Relaxed structures from a DFT study of these cases:
- Zr in place of one Ru atom in the top plane of the Ru(10-11) surface
- Zr in place of one Ru atom 0.3 Å below the Ru(10-11) surface
- Zr in place of one Ru atom 2.3 Å below the Ru(10-11) surface
- Zr in place of one Ru atom 4.4 Å below the Ru(10-11) surface

They can include metastable forms, forms that only their symmetry keeps from distorting, and reference structures, such as a clean host or a free molecule. Many lattices were held, and may come from another functional. Learned potentials proposed many of the starting structures, and made any amorphous part.

A slab (59 Ru and 1 Zr atoms), relaxed in rev-vdW-DF2 with the first 20 atoms held:
60
Lattice="8.3445 0 0 -2.6488 7.9129 0 0 0 24.1" pbc="T T F"
Ru 7.756 1.501 5.5
Ru 5.557 3.083 5.5
Ru 3.358 4.666 5.5
Ru 1.16 6.248 5.5
Ru -1.039 7.831 5.5
Ru 4.023 0.952 5.843
Ru 1.825 2.535 5.843
Ru -0.374 4.117 5.843
Ru 5.772 5.7 5.843
Ru 3.573 7.283 5.843
Ru 5.997 1.376 7.556
Ru 3.798 2.958 7.556
Ru 1.6 4.541 7.556
Ru -0.599 6.123 7.556
Ru 5.547 7.706 7.556
Ru 2.264 0.827 7.899
Ru 0.066 2.41 7.899
Ru 6.212 3.992 7.899
Ru 4.013 5.575 7.899
Ru 1.814 7.158 7.899
Ru 4.237 1.251 9.617
Ru 2.038 2.831 9.618
Ru -0.159 4.415 9.617
Ru 5.987 5.996 9.614
Ru 3.786 7.581 9.614
Ru 0.508 0.705 9.965
Ru 6.65 2.287 9.962
Ru 4.45 3.867 9.956
Ru 2.255 5.448 9.956
Ru 0.058 7.032 9.962
Ru 2.479 1.119 11.669
Ru 0.274 2.706 11.67
Ru 6.429 4.299 11.664
Ru 4.227 5.873 11.668
Ru 2.035 7.461 11.664
Ru 7.091 0.573 12.014
Ru 4.895 2.163 12.015
Ru 2.693 3.742 12.026
Ru 0.497 5.329 12.015
Ru -1.707 6.907 12.014
Ru 4.675 4.166 13.747
Ru 2.467 5.756 13.747
Ru 0.719 0.999 13.776
Ru 6.869 2.567 13.755
Ru 0.254 7.329 13.755
Ru 5.318 0.445 14.068
Ru 3.13 2.02 14.063
Ru 0.922 3.609 14.063
Ru -1.266 5.184 14.068
Ru 4.884 6.785 14.071
Ru 7.298 0.882 15.732
Ru 2.964 4.117 15.73
Ru -1.479 7.2 15.733
Ru 5.059 2.459 15.758
Ru 0.727 5.578 15.758
Ru 3.577 0.269 16.037
Ru -0.879 3.477 16.037
Ru 5.336 5.066 16.04
Ru 3.11 6.668 16.039
Zr 1.473 2.045 16.441

A slab (59 Ru and 1 Zr atoms), relaxed in rev-vdW-DF2 with the first 20 atoms held:
60
Lattice="8.3445 0 0 -2.6488 7.9129 0 0 0 24.1" pbc="T T F"
Ru 7.756 1.501 5.5
Ru 5.557 3.083 5.5
Ru 3.358 4.666 5.5
Ru 1.16 6.248 5.5
Ru -1.039 7.831 5.5
Ru 4.023 0.952 5.843
Ru 1.825 2.535 5.843
Ru -0.374 4.117 5.843
Ru 5.772 5.7 5.843
Ru 3.573 7.283 5.843
Ru 5.997 1.376 7.556
Ru 3.798 2.958 7.556
Ru 1.6 4.541 7.556
Ru -0.599 6.123 7.556
Ru 5.547 7.706 7.556
Ru 2.264 0.827 7.899
Ru 0.066 2.41 7.899
Ru 6.212 3.992 7.899
Ru 4.013 5.575 7.899
Ru 1.814 7.158 7.899
Ru 4.238 1.249 9.623
Ru 2.041 2.835 9.619
Ru -0.161 4.415 9.622
Ru 5.987 5.997 9.612
Ru 3.786 7.581 9.612
Ru 0.51 0.708 9.958
Ru 6.651 2.286 9.96
Ru 4.451 3.865 9.959
Ru 2.252 5.448 9.959
Ru 0.056 7.033 9.96
Ru 2.474 1.126 11.659
Ru 0.282 2.704 11.659
Ru 6.418 4.285 11.676
Ru 4.23 5.877 11.666
Ru 2.026 7.447 11.676
Ru 7.09 0.584 12.007
Ru 4.891 2.159 12.024
Ru 2.699 3.749 12.026
Ru 0.494 5.324 12.024
Ru -1.697 6.909 12.007
Ru 0.71 0.986 13.736
Ru 6.874 2.58 13.757
Ru 4.654 4.172 13.755
Ru 2.479 5.738 13.754
Ru 0.265 7.338 13.757
Ru 5.317 0.451 14.071
Ru 3.122 2.031 14.082
Ru 0.936 3.605 14.082
Ru -1.261 5.185 14.07
Ru 4.864 6.757 14.061
Ru 7.288 0.877 15.739
Ru 5.174 2.494 15.743
Ru 0.723 5.697 15.742
Ru -1.482 7.189 15.74
Ru 3.561 0.374 16.049
Ru 1.299 1.803 16.043
Ru -0.774 3.495 16.049
Ru 5.299 5.117 16.049
Ru 3.169 6.647 16.048
Zr 2.804 3.895 16.238

A slab (59 Ru and 1 Zr atoms), relaxed in rev-vdW-DF2 with the first 20 atoms held:
60
Lattice="8.3445 0 0 -2.6488 7.9129 0 0 0 24.1" pbc="T T F"
Ru 7.756 1.501 5.5
Ru 5.557 3.083 5.5
Ru 3.358 4.666 5.5
Ru 1.16 6.248 5.5
Ru -1.039 7.831 5.5
Ru 4.023 0.952 5.843
Ru 1.825 2.535 5.843
Ru -0.374 4.117 5.843
Ru 5.772 5.7 5.843
Ru 3.573 7.283 5.843
Ru 5.997 1.376 7.556
Ru 3.798 2.958 7.556
Ru 1.6 4.541 7.556
Ru -0.599 6.123 7.556
Ru 5.547 7.706 7.556
Ru 2.264 0.827 7.899
Ru 0.066 2.41 7.899
Ru 6.212 3.992 7.899
Ru 4.013 5.575 7.899
Ru 1.814 7.158 7.899
Ru 4.24 1.246 9.621
Ru 2.044 2.84 9.629
Ru -0.164 4.416 9.621
Ru 5.979 5.995 9.6
Ru 3.787 7.573 9.601
Ru 0.507 0.704 9.977
Ru 6.656 2.283 9.956
Ru 4.455 3.869 9.968
Ru 2.254 5.453 9.968
Ru 0.052 7.036 9.955
Ru 2.504 1.131 11.643
Ru 0.277 2.734 11.643
Ru 6.428 4.276 11.684
Ru 4.236 5.885 11.682
Ru 2.015 7.453 11.684
Ru 7.053 0.572 11.987
Ru 4.897 2.168 12.028
Ru 2.692 3.74 12.03
Ru 0.501 5.332 12.028
Ru -1.697 6.87 11.986
Zr 0.713 0.989 13.83
Ru 6.834 2.626 13.793
Ru 4.67 4.172 13.767
Ru 2.475 5.753 13.767
Ru 0.321 7.314 13.793
Ru 5.373 0.462 14.109
Ru 3.181 2.051 14.105
Ru 0.935 3.667 14.105
Ru -1.268 5.242 14.109
Ru 4.842 6.727 14.115
Ru 5.133 2.498 15.788
Ru 2.901 4.03 15.769
Ru 0.739 5.66 15.788
Ru 7.272 0.928 15.868
Ru -1.428 7.191 15.868
Ru 3.585 0.338 16.058
Ru -0.817 3.507 16.057
Ru 5.308 5.082 16.064
Ru 3.134 6.646 16.064
Ru 1.398 1.942 16.158

A slab (59 Ru and 1 Zr atoms), relaxed in rev-vdW-DF2 with the first 20 atoms held:
60
Lattice="8.3445 0 0 -2.6488 7.9129 0 0 0 24.1" pbc="T T F"
Ru 7.756 1.501 5.5
Ru 5.557 3.083 5.5
Ru 3.358 4.666 5.5
Ru 1.16 6.248 5.5
Ru -1.039 7.831 5.5
Ru 4.023 0.952 5.843
Ru 1.825 2.535 5.843
Ru -0.374 4.117 5.843
Ru 5.772 5.7 5.843
Ru 3.573 7.283 5.843
Ru 5.997 1.376 7.556
Ru 3.798 2.958 7.556
Ru 1.6 4.541 7.556
Ru -0.599 6.123 7.556
Ru 5.547 7.706 7.556
Ru 2.264 0.827 7.899
Ru 0.066 2.41 7.899
Ru 6.212 3.992 7.899
Ru 4.013 5.575 7.899
Ru 1.814 7.158 7.899
Ru 4.228 1.25 9.631
Ru 2.067 2.842 9.581
Ru -0.16 4.445 9.581
Ru 5.989 5.988 9.63
Ru 3.796 7.592 9.638
Ru 0.512 0.66 9.94
Ru 6.611 2.278 9.94
Ru 4.456 3.881 9.974
Ru 2.252 5.447 9.975
Ru 0.068 7.04 9.974
Ru 2.526 1.1 11.701
Zr 0.292 2.724 11.703
Ru 6.387 4.327 11.702
Ru 4.228 5.884 11.675
Ru 2.039 7.461 11.676
Ru 7.069 0.548 12.048
Ru 4.919 2.169 12.043
Ru -1.704 6.936 12.043
Ru 2.755 3.77 12.054
Ru 0.502 5.392 12.054
Ru 0.719 0.972 13.846
Ru 6.837 2.576 13.845
Ru 4.686 4.162 13.813
Ru 2.458 5.736 13.792
Ru 0.258 7.349 13.812
Ru 5.317 0.439 14.111
Ru 3.112 2.04 14.11
Ru -1.254 5.183 14.111
Ru 4.872 6.765 14.108
Ru 0.947 3.636 14.187
Ru 7.31 0.883 15.791
Ru 5.109 2.475 15.793
Ru 2.942 4.073 15.808
Ru 0.726 5.665 15.808
Ru -1.477 7.214 15.792
Ru 3.566 0.332 16.083
Ru 1.376 1.904 16.103
Ru -0.832 3.493 16.103
Ru 5.327 5.072 16.084
Ru 3.114 6.65 16.074
